compound & functional & remark & C-N distance in the transition state (breaking bond) [Å] & magnitude of the transition state's imaginary frequency (rigid slab) [cm-1] & net Bader charge on the adsorbate in the transition state [e] & zero-point correction to the forward barrier [eV] \\
\hline
reaction CNH* → NH* + C* on Mo/Si-terminated tetragonal MoSi2(110) & rev-vdW-DF2 & - & 1.99 & 447 & -2.51 & -0.08 \\
surface reaction CHNH_ads → CH_ads + NH_ads at the Al/Ni-terminated (110) surface of NiAl & rev-vdW-DF2 & - & 1.84 & 461 & -1.80 & -0.07 \\
surface reaction CCHNC_ads → CHC_ads + CN_ads at the Co/Si-terminated (100) surface of CoSi & rev-vdW-DF2 & - & 2.19 & 253 & -1.51 & -0.09 \\
scission of HCN* into CH* and N* on γ-TiAl(110) terminated by Al & rev-vdW-DF2 & - & 1.85 & 473 & -2.98 & -0.07 \\
the reaction CHNH2* → NH2* + CH* on W(110) & rev-vdW-DF2 & - & 1.90 & 480 & -0.94 & -0.07 \\
CN* → C* + N* on Mo(110) & rev-vdW-DF2 & - & 1.88 & 510 & -1.81 & -0.07 \\
the reaction CNH* → NH* + C* on Si-terminated MnP-type RhSi(011) (axes b < a < c) & rev-vdW-DF2 & the barrier may be too low, as DFT didn't follow the whole path & 2.34 & 194 & -1.25 & -0.09 \\
surface reaction CHNH2_ads → NH2_ads + CH_ads at the Al/Sc-terminated (111) surface of Al3Sc & rev-vdW-DF2 & - & 2.31 & 258 & -1.88 & -0.12 \\
the reaction CH3NH2* → CH3* + NH2* on Si-terminated C54-TiSi2(111) & rev-vdW-DF2 & - & 2.26 & 488 & -0.46 & -0.17 \\
breakup of surface-bound CH3C(CH2)(CH3)N into surface-bound CH3C(CH2)CH3 and N fragments on (10-11)-oriented, N-terminated epsilon-phase TaN & rev-vdW-DF2 & - & 2.24 & 234 & -1.41 & -0.06 \\
CHNH* fragmentation step giving CH* + NH* on an Ru(10-15) slab & rev-vdW-DF2 & - & 1.99 & 544 & -0.94 & -0.07 \\
CHNH* fragmentation step giving CH* + NH* on an Ir(111) slab & rev-vdW-DF2 & - & 1.91 & 602 & -0.59 & -0.10 \\
the reaction CCN* → C2* + N* on Al/Ir-terminated IrAl(110) & rev-vdW-DF2 & - & 1.87 & 514 & -2.22 & -0.06 \\
CH2N* → CH2* + N* on the Al-terminated θ-CuAl2(001) surface & rev-vdW-DF2 & - & 2.20 & 374 & -2.78 & -0.09 \\
reaction HCN* → CH* + N* on Si-terminated ZrSi2(021) (axes c < a < b) & rev-vdW-DF2 & - & 2.16 & 219 & -2.56 & -0.09 \\
CH3NCH* → CH3N* + CH* on Al-terminated Al3Ti(110) & rev-vdW-DF2 & - & 1.87 & 470 & -2.50 & -0.08 \\
CH3NH* → CH3* + NH* on Si-terminated TaSi2(10-12) & rev-vdW-DF2 & the surface itself rearranges & 2.15 & 549 & -1.01 & -0.17 \\
the reaction CNH* → NH* + C* on Cu(111) & rev-vdW-DF2 & - & 2.12 & 283 & -1.10 & 0.00 \\
the reaction CH3NH2* → CH3* + NH2* on Si-terminated HfSi(210) (axes b < c < a) & rev-vdW-DF2 & - & 1.93 & 500 & -0.43 & -0.17 \\
the reaction CHNH* → CH* + NH* on Al-terminated Al3Ta(110) & rev-vdW-DF2 & - & 2.00 & 430 & -2.34 & -0.11 \\
surface reaction CH2NH2_ads → CH2_ads + NH2_ads at the Al/Co-terminated (110) surface of CoAl & rev-vdW-DF2 & - & 2.19 & 291 & -1.01 & -0.14 \\
CH2NCH2* → CH2N* + CH2* step on the Si-terminated PtSi(011) surface, indexed with b < a < c & rev-vdW-DF2 & - & 2.25 & 299 & -1.19 & -0.12 \\
surface reaction CH3CH(CH3)NCHCHNC(CH2)CH3_ads → CH3CH(CH3)NCHCHN_ads + CH3CCH2_ads at the Ni/Si-terminated (111) surface of NiSi & rev-vdW-DF2 & - & 2.30 & 140 & -2.88 & -0.12 \\
CH2NH* → CH2* + NH* on Al-terminated RuAl(100) & rev-vdW-DF2 & - & 2.56 & 251 & -2.11 & -0.14 \\